Calculated properties

## wurtzite GaN in P63mc, Pt on Ga's site, charge +2, spin 1/2, about Cs symmetry, nucleus: N with 4 Ga at 1.92 to 1.96 Å, 4.91 Å from the atom with the most spin, mean of 2 alike
r2SCAN on HSE06 geometries results
remark: in a test radical the isotropic part was over 25% off the all-electron value
a_iso(¹⁴N): 4.59 MHz
dipolar hyperfine coupling T of ¹⁴N (A∥ = A_iso + 2T): 1.49 MHz

## wurtzite AlN in P63mc, Ag on Al's site, charge -1, spin 1/2, about C3v symmetry, nucleus: N with 4 Al at 1.91 Å, 5.19 Å from the atom with the most spin
hybrid DFT (HSE06) results
a_iso(¹⁴N): 6.28 MHz
dipolar hyperfine coupling T of ¹⁴N (A∥ = A_iso + 2T): 1.39 MHz
e²Qq/h (¹⁴N): 0.19 MHz
η_Q: 0.00
∫(ρ↑ − ρ↓) dV over the atom's Voronoi cell: 0.027 electrons
s-projected spin magnetization within the atom's PAW sphere: 0.002 electrons